First-principles data

Compound & Symmetry & System & Functional & Remark & Result \\
\hline
SnS₂O₆ & Pa-3, cubic & - & SevenNet-l3i5 (machine-learned potential) & - & lowest optical phonon frequency at Γ (imaginary shown as negative) 56.65 cm-1 \\
Ga2SbAs & P3m1 & - & DFT (PBEsol) & - & E_f -0.17 eV/atom \\
zinc-blende boron monoarsenide & - & shear strain of +1.12% between the [110] and [001] directions & r2SCAN meta-GGA & - & mh* (harmonic average over directions) 0.220 m0; strain energy 0.846 meV per atom; shear stress 1.763 GPa \\
cubic perovskite lanthanum aluminium oxide & - & +1% equibiaxial strain in (001) & PBE+D3(BJ) & - & electron effective mass 0.55 m0 \\
In₆Ga₂Te₃Se₅ & Pm, monoclinic & -2% equibiaxial strain in (001) & r2SCAN+D3(BJ) & - & maximum first-shell Ga–neighbour separation r_max 2.639 angstrom; relative change in the (001) interplanar spacing 1.388 % \\
TaSiC₂ & P3m1, trigonal & - & DFT (PBEsol) & - & density ρ 7.935 g/cm3; average nearest-neighbor distance 1.956 angstrom; unit-cell edge length a 3.196 angstrom; c-axis lattice parameter 5.515 angstrom; ⟨dNN⟩ (Ta site, 4-fold coordination) 2.075 angstrom \\
Co3PdGeSi3 & R3 & - & DFT (PBE) & - & density of states within about 0.2 eV of the Fermi energy 0.444 states/eV per atom \\
AlFe3O6 & R3 & - & PET-OMat-S (machine-learned potential) & without LO-TO splitting & highest optical phonon frequency at Γ 649 cm-1 \\